LuCuTe2 in R3m by r2SCAN+rVV10 -> magnetization M 0.00 μ_B/atom
FeOCl-type zirconium nitride bromide by rev-vdW-DF2 -> magnetization M 0.00 μ_B/atom
LaMn6O12 in R-3 by r2SCAN+U -> magnetization M 1.11 μ_B/atom
Sr2Sb2C6Se5 in R-3m by r2SCAN+rVV10 -> magnetization M 0.00 μ_B/atom
LiOH·2H2O in Cm by r2SCAN+rVV10 -> magnetization M 0.00 μ_B/atom
LaAgCdAs2 in P3m1 by r2SCAN+rVV10 -> magnetization M 0.00 μ_B/atom
Zr2BS in R-3m by DFT (r2SCAN) -> magnetization M 0.00 μ_B/atom
Ba4Pa2O9 in P63/mmc by DFT (r2SCAN) -> magnetization M 0.00 μ_B/atom